Simulation summary

| compound | symmetry | case | theory | remark | result |
|---|---|---|---|---|---|
| RbLiCrO4 | No. 159 | F dopant on an O site (F_O) (5-fold site), substituted fraction x = 1/24 | vdW-DF-C09 | - | total spin magnetic moment of the cell 1 Bohr magnetons; largest local magnetic moment (spin contribution) 0.815 Bohr magnetons |
| CaInCl3 | Cmcm | Zn substituting for In, 1 in 6 | r2SCAN+rVV10 | - | total spin magnetic moment of the cell 1 Bohr magnetons; largest local magnetic moment (spin contribution) 0.387 Bohr magnetons |
| InNbO4 (indium orthoniobate) | No. 13 | Gd dopant on a Nb site (Gd_Nb), substituted fraction x = 1/4 | r2SCAN | - | total spin magnetic moment of the cell 5 Bohr magnetons; largest local magnetic moment (spin contribution) 6.655 Bohr magnetons |
| Li2BaSiSSe3 | Cm | Cl substituting for Se (site 1 of 2), 1 in 12 | SOGGA | - | total spin magnetic moment of the cell 0.997 Bohr magnetons; largest local magnetic moment (spin contribution) 0.238 Bohr magnetons |
| ordered Ga0.625Al0.375P | No. 6 | Si dopant on a P site (Si_P) (site 1 of 8), substituted fraction x = 1/16 | r2SCAN | doubtful: the moment doesn't fit the electron count, so bands are partly filled on this k-mesh | total spin magnetic moment of the cell 0.527 Bohr magnetons; largest local magnetic moment (spin contribution) 0.113 Bohr magnetons |
| NaMgAsO4 | I-4 | Ge substituting for As, 1 in 5 | r2SCAN+rVV10 | - | total spin magnetic moment of the cell 1 Bohr magnetons; largest local magnetic moment (spin contribution) 0.218 Bohr magnetons |
| MgZnHfO4 | Imma | neutral Mg-on-Hf antisite, 28-atom cell | PBEsol | doubtful: the moment doesn't fit the electron count, so bands are partly filled on this k-mesh | total spin magnetic moment of the cell 1.16 Bohr magnetons; largest local magnetic moment (spin contribution) 0.157 Bohr magnetons |
| delafossite YCuO2 | R-3m | Si substituting for O, 6.25% Si | r2SCAN+rVV10 | - | total spin magnetic moment of the cell 2 Bohr magnetons; largest local magnetic moment (spin contribution) 0.340 Bohr magnetons |
| Ag3AsO4 (trisilver arsenate) | No. 2 | N dopant on an O site (N_O) (2-fold site), substituted fraction x = 1/16 | HSE06 | doubtful | total spin magnetic moment of the cell 1 Bohr magnetons |
| MgMnC2O6 | R-3 | neutral Mg-on-Mn antisite, 40-atom cell | mBEEF | - | total spin magnetic moment of the cell 15 Bohr magnetons; largest local magnetic moment (spin contribution) 4.614 Bohr magnetons |
| SrNi4O8 | No. 166 | Mg dopant on a Ni site (Mg_Ni) (site 1 of 2), x_Mg = 25% | HSE03 | - | total spin magnetic moment of the cell 0.000 Bohr magnetons; largest local magnetic moment (spin contribution) 0.000 Bohr magnetons |
| In6P4AsSb | No. 5 | neutral P-site vacancy (V_P) (site 4 of 4), 36 atoms/cell | r2SCAN | doubtful: the moment doesn't fit the electron count, so bands are partly filled on this k-mesh | total spin magnetic moment of the cell 0.511 Bohr magnetons; largest local magnetic moment (spin contribution) 0.038 Bohr magnetons |